First-principles data

Compound; Space group; Case; Theory; Remark; net spin moment [μB per atom]; experiment
RuTi2O6; P312; +0.75% biaxial strain in the (0001) plane; DFT (PBEsol); -; 0.21; -
tetragonal Fe6GaTl; P4/mmm, #123; +1.5% biaxial strain in the (001) plane, other dimensions held; HSE06 hybrid DFT; -; 2.10; -
orthorhombic Ga2CrTeO8; Cmmm, #65; +1.2% biaxial strain in the (001) plane; HSE06 hybrid DFT; -; 0.17; -
tetragonal Ag2NiGeSe4; I-4, #82; spins alternating (001) planes; r2SCAN meta-GGA; -; 0.00; -
tetragonal FeCo2Ni; I-4m2, #119; -0.8% biaxial strain in the (001) plane; HSE06 hybrid DFT; -; 1.86; -
orthorhombic CoPtO3; Cmmm, #65; -; TPSS; -; 0.38; -
monoclinic YV2O6; C2/m, #12; -; DFT (PBEsol); -; 0.11; -
rhombohedral CdGd3O; R-3m, #166; -; PBEsol+U; -; 0.00; -
tetragonal Ti2TaNbNi2Al10; I4/mmm, #139; -; PBEsol+SOC; -; 0.11; -
trigonal MnCo3Ga2; P-3m1, #164; at 1.5 GPa; OFR2; -; 0.78; -
tetragonal UPb; I4_1/amd, #141; -; rMS-RPBEl; -; 1.45; -
tetragonal CoAg; P4/nmm, #129; on the lattice of CoPt; DFT (PBEsol); -; 0.78; -
rhombohedral MnFeCoNi; R3m, #160; +4.5% biaxial strain in the (0001) plane; r2SCAN meta-GGA; -; 2.18; unstrained MnFeCoNi (fcc, Fm-3m): saturation moment per atom = 0.19 μB (as-cast, not at 0 K)
tetragonal AmOCl; P4/nmm, #129; +0.75% uniaxial strain along [110]; AM05+U; -; 2.00; -
orthorhombic Hf2TiCrN4; Imma, #74; Imma order with 62% unlike pairs; DFT (PBEsol); -; 0.13; -
rhombohedral MnCl3; R-3, #148; -; rev-vdW-DF2; -; 1.00; -
tetragonal MnAg3Se4; I-42m, #121; spins ferromagnetic; DFT-LDA; -; 0.27; -
Ni2AuSn; F-43m; on the lattice of Ni2CuSn; DFT-LDA; -; 0.00; -
tetragonal UCo5Si3; P4/mmm, #123; -; HISS; -; 0.99; -
Ta4Co3Ir3Al6; Fmm2; Fmm2 order with 50% unlike pairs; r2SCAN meta-GGA; -; 0.32; -
La2NiO4; I4/mmm; +4.5% uniaxial strain along [001]; DFT (PBEsol); not the ground state; 0.03; -
HgCoC4N4Se4; I-4; -; TASK; -; 0.21; -
hexagonal VNbSe2Te2; P-6m2, #187; -; DFT (PBEsol); -; 0.16; -
CuAlF6; R-3; -; WC; -; 0.25; -